Zn3AlSb3 in C2/m by r2SCAN+rVV10 => volume per atom 25.8 Å^3/atom
Zn3HfO5 in Pc by r²SCAN => volume per atom 11.6 Å^3/atom
K2Nb3Br9 in C2/m by HSEsol => volume per atom 29.7 Å^3/atom
FeRu3Os2Al4 in No. 123 by r²SCAN => volume per atom 13.2 Å^3/atom
ScHf3N5 in No. 2 by r²SCAN => volume per atom 12.8 Å^3/atom
InTaO in Cm by r²SCAN => volume per atom 17.3 Å^3/atom
PdGeO3 in No. 15, non-spin-polarized by r²SCAN => volume per atom 10.4 Å^3/atom
LiFeGe in No. 216 by r²SCAN => volume per atom 16.3 Å^3/atom